DFT results

Formula & Symmetry & Case & Theory & Remark & Result \\
\hline
AlY$_{6}$Zn$_{5}$ & Cmmm & - & HSE06 & - & density of states within about 0.4 eV of the Fermi level 0.615 states/eV per atom \\
LaSn$_{6}$Ta$_{6}$ & P6/mmm & neutral La interstitial, simulation box of 26 atoms & PBEsol & - & density of states within about 0.4 eV of the Fermi level 0.452 states/eV per atom \\
B2 AlRh & Pm$\bar{3}$m & substitutional Pt on the Rh site, 1 out of 16 & BEEF-vdW & - & substitution energy 0.53 eV \\
Cr$_{2}$O$_{6}$Y & P$\bar{3}$1m & substitutional Ni on the Cr site, 1 out of 6 & PBEsol & - & substitution energy 3.85 eV \\
BiIn$_{2}$NiPd & P3m1 & neutral Ni interstitial, 30-atom host supercell, chemical potentials taken from the elemental phases & SevenNet-0 (machine-learned potential) & - & formation energy 0.42 eV \\
Ag3Au5Al6 & Amm2 & - & SevenNet-0 (machine-learned potential) & - & highest zone-centre vibration of the computed cell 295.1 cm⁻¹; energy of mixing from Au4Al3 and Ag4Al3 in the I4/mmm structure -24.46 meV/atom \\
AlCs$_{2}$GaH$_{4}$ & Pm & - & r²SCAN+D3(BJ) & doubtful: it includes the strain energy of another functional's geometry & energy of mixing from CsAlH2 and CsGaH2 in the Cmcm structure -5.124 meV/atom \\
FrK2F3 & P-3m1 & Ba substituting for Fr, 1 in 9 & PBEsol & doubtful & net spin moment of the cell 0.500 μB; largest spin moment on one atom 0.012 μB \\
PtAg2Cu3 & R3m & (11-20) surface, 8.1 Å film & HISS & - & work function 4.29 eV \\
ordered AlP$_{0.5}$As$_{0.5}$ & Pmm2 & - & HSE06 & - & calculated widest gap near the Fermi level 2.045 eV; calculated gap between filled and empty levels 2.045 eV \\
AgBa$_{2}$O$_{6}$Sb & I4/m & - & LDA & doubtful & hole mass (harmonic mean over directions) 2.363 m_e \\
AgBaLaS$_{3}$ & P2$_{1}$/m & neutral S on the Ag site, 24-atom host supercell, chemical potentials taken from the elemental phases & MS0 & doubtful: it includes the strain energy of another functional's geometry & formation energy 1.10 eV \\
S$_{2}$Sc$_{3}$ & R$\bar{3}$c & - & HSE06 & - & calculated band gap 0.00 eV \\
ordered InAs$_{0.25}$Sb$_{0.75}$(010) surface & C2/m & 4.2 Å thick layer & r²SCAN & - & mean distance to the nearest neighbour 2.748 Å; distance between the film's outermost nuclei 3.011 Å; shortest distance between two atoms 2.641 Å \\
Ca2ZnTeO6 & R3 & Sb substituting for Ca (site 1 of 2), 1 in 6 & PBEsol & doubtful & substitution energy 5.48 eV \\
theta-TaN & P-6m2 & Cl substituting for N, 1 in 18 & r²SCAN & - & density of states within about 0.4 eV of the Fermi level 0.145 states/eV per atom \\
BaAg6P2 & P4/mmm & - & r²SCAN & - & lattice constant a 4.336 Å; lattice constant c 9.690 Å \\
La4Ga2Al & R-3m & Cu substituting for Ga, 1 in 8 & r²SCAN & - & substitution energy 1.03 eV \\
AlInN$_{4}$Sc$_{2}$(110) surface & P4/mmm & 11.1 Å thick layer & r²SCAN & - & surface energy 1.01 J/m2 \\
AlB2-type B$_{2}$Sc & P6/mmm & substitutional Ba on the Sc site, 1 out of 8 & HSE06 & - & substitution energy 7.65 eV \\
CuLaNi$_{4}$ & F$\bar{4}$3m & substitutional Ag on the Cu site, 1 out of 4 & rMS-RPBEl & - & density of states within about 0.4 eV of the Fermi level 0.949 states/eV per atom \\
CaAuInGa & C2/m & - & r²SCAN & - & formation energy -0.64 eV/atom \\
Ni$_{5}$Se$_{2}$Si & I4/mmm & - & rVV10 & - & bulk modulus 62 GPa \\
Cu$_{3}$La$_{2}$Pd & Fmmm & neutral Pd vacancy, 36-atom host supercell, chemical potentials taken from the elemental phases & PBEsol & - & formation energy 1.86 eV \\